At the r²SCAN level, H interstitial near the a-SiO$_2$/β-Ga$_2$O$_3$($\bar{2}$01) interface (depth of 1.6 Å in amorphous SiO$_2$ from interface 2, 1 O neighbor(s) in charge state +1, 1 Ga neighbor(s) in charge state -1) (remark: one site in one model; one charge is only metastable; the H stays a proton, with its electrons on the stack's own atoms; its depth differs with its charge; the same calculation in HSE06 missed its lab check) shows a thermodynamic transition level ε(+1/0) relative to the β-Ga$_2$O$_3$ VBM of 5.25 eV.